Calculated properties

r2SCAN meta-GGA predicts that Sr$_{2}$Pt$_{3}$InGa$_{4}$ (P$\bar{4}$m2) has a mean atomic volume of 20.6 A^3/atom. r2SCAN meta-GGA gives TaRu$_{3}$ (Pnma) a mean atomic volume of 14.6 A^3/atom.